Simulation summary

Task: estimate the PBEsol ΔSCF on r²SCAN+rVV10 geometries result for a surface Ti atom (bonded to 4 O, and to 2 F of the adsorbate; 1.7 Å below the adsorbate-free surface's top heavy atom) beside reacted NF3 (split into NO (with O from the slab, with no bond to the surface) and 3 × F (on Ti)) on hydroxylated anatase TiO2(001) surface (4.7 terminal OH/nm²) (coverage 0.78 per nm²) (remark: its lab check passed, but had no case like this; the real surface's full reconstruction is left out; other products may be lower; less sure, as electrons probably drifted into a level that the hole pulls down; less sure for a transition metal in a compound).
Answer: titanium 2p3/2 core-electron binding energy shift (ΔCEBE) from the same level in the substrate 0.44 eV